Calculated properties

[DFT-r2SCAN] Ti3Pt2Ga (space group P4/mmm): largest spin moment within a sphere = 0.74 μB
[DFT-r2SCAN] CrRu5Ir6 (space group Cmmm): largest spin moment within a sphere = 2.48 μB
[r2SCAN+U] MnSnWO₆ (manganese tin tungsten oxide) (space group No. 163): largest spin moment within a sphere = 4.34 μB, mean spin splitting in the top 1 eV of filled states = 0.014 eV, mean spin splitting in the bottom 1 eV of empty states = 0.011 eV
[DFT-r2SCAN] MnZr₄S₈ (manganese zirconium sulfide) (space group No. 166): largest spin moment within a sphere = 4.27 μB
[DFT-r2SCAN] CFe₄P₃Sr₂ (space group No. 38): largest spin moment within a sphere = 2.04 μB, best other order less best altermagnet = -33 meV per magnetic atom
[DFT-r2SCAN] Ti₂MnPt₉ intermetallic (space group No. 123): largest spin moment within a sphere = 4.22 μB
[r2SCAN+U] LuCrO₂ (lutetium chromium oxide) (space group No. 13): largest spin moment within a sphere = 3.11 μB
[DFT-r2SCAN] Gd₅In₃O (gadolinium indium oxide) (space group No. 140): largest spin moment within a sphere = 7.23 μB, best other order less best altermagnet = -3.4 meV per magnetic atom
[r2SCAN+rVV10] Mn₂CrTe₆ (manganese chromium telluride) (space group No. 162): largest spin moment within a sphere = 3.59 μB
[r2SCAN+U+rVV10] Rb3NaMn2Br8 (space group P-3m1): largest spin moment within a sphere = 4.37 μB
[DFT-r2SCAN] GdCu₂Ge₂ (gadolinium copper germanide) (space group No. 139): largest spin moment within a sphere = 7.09 μB
[r2SCAN+U+rVV10] F₈MnSb₂ (space group No. 12): largest spin moment within a sphere = 4.26 μB
[DFT-r2SCAN] Mn₃RuIr₁₂ intermetallic (space group No. 123): largest spin moment within a sphere = 3.46 μB
[DFT-r2SCAN] Hf₃Zr₃FeAl₂ intermetallic (space group No. 189): largest spin moment within a sphere = 1.35 μB
[DFT-r2SCAN] Cu₂IrO₅ (copper iridium oxide) (space group No. 15): largest spin moment within a sphere = 0.67 μB, best other order less best altermagnet = -5.6 meV per magnetic atom
[DFT-r2SCAN] Y₂FeNi₃Ge₄ (yttrium iron nickel germanide) (space group No. 115): largest spin moment within a sphere = 2.67 μB